First-principles data

With HSE06 on r2SCAN geometries, we obtain for an O atom (bonded to 1 In and 3 Zn; 2.86 Å from the defect) at interstitial H (charge -1; as a hydroxyl; nearest metals Ga at 2.3 Å, Ga at 2.3 Å, Zn at 2.4 Å, Zn at 2.5 Å and In at 3.2 Å) in amorphous InGaZnO4 quenched at 270 K/ps (remark: such values missed their lab check; a learned potential made the glass; metals trap two of the electrons, and in HSE06 such forms are almost never as stable as charge +1; includes a lasting rearrangement of the glass) a ¹⁷O C_Q of 2.81 MHz.

With HSE06 on r2SCAN geometries, we obtain for an O atom (bonded to 2 Ga and 1 Zn at 1.80 to 1.96 Å) in amorphous phase of In-Ga-Zn-O with 2:2:1 cation stoichiometry (quenched sample no. 8, free of defects) (remark: such values missed their lab check; a learned potential made the glass) a ¹⁷O C_Q of 5.78 MHz.

With LAK on r2SCAN geometries, we obtain for an O atom (bonded to 3 Ga; 3.60 Å from the defect) at interstitial H (charge -1; as a hydroxyl; nearest metals Ga at 2.4 Å, In at 2.6 Å, Ga at 2.6 Å, In at 3.0 Å and Zn at 3.1 Å) in amorphous phase of In-Ga-Zn-O with 2:3:1 cation stoichiometry (remark: such values missed their lab check; a learned potential made the glass; metals trap two of the electrons, and in HSE06 such forms are almost never as stable as charge +1) a ¹⁷O C_Q of 5.49 MHz.